| formula | symmetry | method | result |
|---|---|---|---|
| MgPd3Al2 | P4/mmm, No. 123 | r²SCAN | small-sphere absorption in water over the 400–700 nm range 36 μm²/μm³; small-sphere absorption in water over the 700–1350 nm range 1.8 μm²/μm³ |
| C6H18FeHgN4S5Sb2 | P-1, No. 2 | r2SCAN+rVV10 | net spin moment 0.0 Bohr magnetons per atom |
| Ca2Ni2Sn | Immm | r²SCAN | electric field gradient Vzz at Ca -2.06 ×10²¹ V/m²; Ca-site field-gradient asymmetry parameter 0.97; size of the Ca NMR quadrupolar coupling CQ 2.03 MHz; frequency of the uppermost Ca NQR line 0.391 MHz; electric field gradient Vzz at Ni -1.65 ×10²¹ V/m²; Ni-site field-gradient asymmetry parameter 0.15 |
| Hf4TaC5 | R-3m | r²SCAN | ωp 4.55 eV; rms electron group velocity at EF 7.33 ×10⁵ m/s; figure of merit ρ0λ 17.6 ×10⁻¹⁶ Ω m²; smallest principal plasma frequency 4.21 eV; largest principal plasma frequency 4.71 eV; product of bulk resistivity and mean free path (ρ0λ) along the optimal axis 16.3 ×10⁻¹⁶ Ω m² |
| La5Ru3Ga2 | I213 | r²SCAN | calculated band gap 0.0 eV |
| BaSr2SnO5 | Immm, No. 71 | r²SCAN | density-of-states mass of conduction electrons 0.39 m_e; conduction-band effective DOS at 300 K 6.1e+18 per cm³; energy separation to the next conduction band 1.54 eV; effective mass of a hole (m*h) 2.1 m_e; DOS effective mass m*_DOS (holes) 5.4 m_e; effective density of states in the valence band at 300 K 3.1e+20 per cm³ |
| SrNiAs | P63/mmc, No. 194 | r²SCAN | small-sphere absorption in water over the 400–700 nm range 30 μm²/μm³; small-sphere absorption in water over the 700–1350 nm range 6.5 μm²/μm³ |
| Y2Ni3RhGe4 | P-4m2 | r²SCAN | G-modulus 61.0 GPa; Young modulus 159 GPa; Poisson ratio (ν) 0.31; crystal density 7.70 g cm⁻³; bulk modulus (K) 137 GPa; universal anisotropy index A^U 0.30 |
| Tl2MoBr6 | I4/m, No. 87 | r2SCAN+U+rVV10 | mean Bader basin volume V_Bader of Tl 30.8 Å³; mean Bader basin volume V_Bader of Mo 13.7 Å³; mean Bader basin volume V_Bader of Br 32.8 Å³ |
| IrGaAl4 | I41/amd | r²SCAN | ⟨q_Bader⟩(Ir) -4.69 e; ⟨q_Bader⟩(Ga) -2.42 e; ⟨q_Bader⟩(Al) 1.78 e |
| ZrNb2Mn9 | R-3m, No. 166 | r²SCAN | average volume per atom 15 Å3/atom |
| Gd3Al5O12 garnet | - | r²SCAN | conduction-band effective mass 2.50 m_e |
| InBi | Cmce | r2SCAN+rVV10 | In–In nearest-neighbor distance 3.16 Å; dNN(In–Bi) 3.28 Å |
| Ca3PbTe4 | Pmmm, No. 47 | r2SCAN+rVV10 | ΔE(VB1–VB2) 0.56 eV |
| RbTeF5 | Pnma, No. 62 | r²SCAN | dNN(Te–F) 1.90 Å; dNN(Rb–F) 2.88 Å |
| C18H26N4O12Zn | P-1, No. 2 | r2SCAN+rVV10 | elastic modulus c45 0.3 GPa; elastic modulus c46 -2.4 GPa; elastic modulus c56 0.6 GPa |
| copper metaborate CuB2O4 | - | r²SCAN | ⟨q_Bader⟩(Cu) 1.25 e; ⟨q_Bader⟩(B) 2.44 e; ⟨q_Bader⟩(O) -1.53 e |
| SrZnAl3 | I4mm, No. 107 | r²SCAN | mean ε2 over 800–2500 nm (interband only, no Drude term) 27 |
| C15H8BrNS2 | P-1, No. 2 | r2SCAN+rVV10 | mean Bader basin volume V_Bader of C 10.4 Å³; mean Bader basin volume V_Bader of H 7.0 Å³; mean Bader basin volume V_Bader of N 17.2 Å³; mean Bader basin volume V_Bader of S 24.4 Å³; mean Bader basin volume V_Bader of Br 35.7 Å³ |
| KP4N7 | Pnma | r2SCAN+SOC | spin-orbit-induced spin splitting in the valence band 0.00 meV; valence-band spin-splitting constant 0.00 eV Å; spin splitting ΔCB 0.00 meV; conduction-band spin-splitting coefficient α 0.00 eV Å |
| Sc2ZrCu4Si4 | Immm, No. 71 | r²SCAN | Sc 3d partial density of states at the Fermi level per eV per Sc atom 0.47; Zr 4d partial density of states at the Fermi level per eV per Zr atom 0.88; Cu 3d partial density of states at the Fermi level per eV per Cu atom 0.080; Si 3p partial density of states at the Fermi level per eV per Si atom 0.15 |
| HfZr2NbZn8 | R3m | r²SCAN | elastic modulus c11 230 GPa; elastic modulus c12 72.2 GPa; elastic modulus c13 70.6 GPa; elastic modulus c33 234 GPa; elastic modulus c44 76.9 GPa; elastic modulus c14 -0.7 GPa |
| C12H8Cl2N2 | P21/c, No. 14 | r2SCAN+rVV10 | E_hull 385 meV/atom; cohesive energy 5.11 eV per atom; crystal density 1.64 g cm⁻³ |
| SnSi2S6 | C2/c, No. 15 | r²SCAN | E_hull 71 meV/atom; cohesive energy 3.97 eV per atom; crystal density 2.82 g cm⁻³; heat of formation with spin-orbit effects included -0.598 eV per atom |